Computed values

With DFT (LDA), we obtain for Ge3S5Te [P31m] an atomic volume of 20.3 Å^3/atom.
Calculations on orthorhombic LaPd<sub>4</sub>Zn [Cmmm, #65] (ε<sub>biax</sub> = -4.5% in the (100) plane, all other strains zero) with hybrid DFT (HSE06) yield a calculated band gap E<sub>g</sub> of 0.00 eV.